DFT results

r2SCAN+rVV10 gives V_O near the interface of amorphous HfO₂ deposited on monolayer WSe₂ (a-HfO₂ side, 6.3 Å from interface 2, site with 3 Hf nearest neighbors) (remark: one site in one model; one charge is only metastable; the glass itself may hold the carrier; the defect moves or rebonds away from this site; not converged with the cell's size; a lower structure may be missing; the same calculation in HSE06 missed its lab check) an ε(+2/0) − E_VBM (monolayer WSe₂) of 2.38 eV.